DFT results

- amorphous InGaZnO4, Ga atom (neighbours O at 1.79, 1.80 and 1.90 Å; H at 1.62 Å; nearest metal Zn at 3.00 Å; 1.62 Å from the defect) at an O vacancy holding two H (charge 0; as two H on metals; the missing O was bonded to 2 Ga and 1 Zn; nearest metals Ga at 1.7 Å, Ga at 1.9 Å, Zn at 2.0 Å, Zn at 3.8 Å and In at 3.9 Å): r2SCAN (remark: not checked against measurements; a learned potential made the glass; with the core hole its sign may differ) initial-state Ga 1s binding-energy shift (relative to its element's mean in the defect-free film) 0.35 eV, initial-state Ga 1s binding-energy shift (relative to the same atom without the defect) 0.43 eV
- amorphous In-Ga-Zn oxide (In:Ga:Zn = 1:4:1), Ga atom (bonded to 5 O; 3.83 Å from the defect) at interstitial H (charge -1; as a hydroxyl; nearest metals Ga at 2.4 Å, In at 2.4 Å, Ga at 2.6 Å, Ga at 2.7 Å and Ga at 3.3 Å): r2SCAN (remark: not checked against measurements; a learned potential made the glass; metals trap two of the electrons, and in HSE06 such forms are almost never as stable as charge +1; includes a lasting rearrangement of the glass; without the cell's charged background, about 0.2 eV higher per unit of positive charge; with the core hole its sign may differ) initial-state Ga 1s binding-energy shift (relative to its element's mean in the defect-free film) -0.05 eV, initial-state Ga 1s binding-energy shift (relative to the same atom without the defect) -0.24 eV
- amorphous In-Ga oxide (In:Ga = 1:2), Ga atom (bonded to 5 O; 3.81 Å from the defect) at an O vacancy (charge +2; the missing O was bonded to 4 Ga; nearest metals Ga at 2.1 Å, Ga at 2.1 Å, Ga at 2.1 Å, Ga at 2.2 Å and Ga at 3.3 Å): r2SCAN (remark: not checked against measurements; a learned potential made the glass; without the cell's charged background, about 0.2 eV higher per unit of positive charge; with the core hole its sign may differ) initial-state Ga 1s binding-energy shift (relative to its element's mean in the defect-free film) 0.23 eV, initial-state Ga 1s binding-energy shift (relative to the same atom without the defect) 0.24 eV
- amorphous indium gallium zinc oxide with an atomic ratio of In:Ga:Zn = 3:1:2, Ga atom (bonded to 4 O; 2.95 Å from the defect) at interstitial H (charge -1; as a hydroxyl; nearest metals Zn at 2.5 Å, Ga at 2.9 Å, In at 2.9 Å, Ga at 2.9 Å and In at 3.0 Å): r2SCAN (remark: not checked against measurements; a learned potential made the glass; it may ionize in a larger cell; metals trap two of the electrons, and in HSE06 such forms are almost never as stable as charge +1; without the cell's charged background, about 0.2 eV higher per unit of positive charge; with the core hole its sign may differ) initial-state Ga 1s binding-energy shift (relative to its element's mean in the defect-free film) -0.15 eV, initial-state Ga 1s binding-energy shift (relative to the same atom without the defect) 0.15 eV